Computed values

a test of r²SCAN's magnetic order (no splitting calculated) gives CuFeSe$_2$ (P$\bar{4}$2m, no. 111) a mean altermagnetic splitting in HSE06 of 0.000 eV. a test of r²SCAN+rVV10's magnetic order (no splitting calculated) gives FeNb$_2$S$_4$ (Cc, no. 9) a mean altermagnetic splitting in HSE06 of 0.000 eV. a test of r²SCAN's magnetic order (no splitting calculated) predicts that KCrO$_2$ (R$\bar{3}$m, no. 166) has a mean altermagnetic splitting in HSE06 of 0.000 eV. a study of an altermagnet's splitting in HSE06 (with r²SCAN+U's k-mesh correction) predicts that MgFe$_3$O$_2$(PO$_4$)$_2$ (P2$_1$/c, no. 14) (remark: from a coarse k-mesh) has a mean altermagnetic splitting in HSE06 of 0.014 eV. a test of r²SCAN+U+rVV10's magnetic order (no splitting calculated) predicts that Tl$_2$CoI$_4$ (P2$_1$/m, no. 11) has a mean altermagnetic splitting in HSE06 of 0.000 eV. a test of r²SCAN+U's magnetic order (no splitting calculated) gives natrochalcite-type Mo₂Co₂NaO₁₀H₃ a mean altermagnetic splitting in HSE06 of 0.000 eV. a test of r²SCAN+U+rVV10's magnetic order (no splitting calculated) gives TlCoCl3 (P63/mmc) a mean altermagnetic splitting in HSE06 of 0.000 eV. a test of r²SCAN+U's magnetic order (no splitting calculated) predicts that LiFeSiO$_4$ (Pc, no. 7) has a mean altermagnetic splitting in HSE06 of 0.000 eV. a study of an altermagnet's splitting in HSE06 (with r²SCAN's k-mesh correction) gives AgCo2SeCl3 (P2221) a mean altermagnetic splitting in HSE06 of 0.118 eV. a test of r²SCAN+rVV10's magnetic order (no splitting calculated) gives pyrite-type MnSe$_2$ (Pa$\bar{3}$, no. 205) a mean altermagnetic splitting in HSE06 of 0.000 eV. a study of an altermagnet's splitting in HSE06 (with r²SCAN's k-mesh correction) predicts that NaSrCu$_2$F$_7$ (C2/c, no. 15) (remark: from a coarse k-mesh) has a mean altermagnetic splitting in HSE06 of 0.059 eV.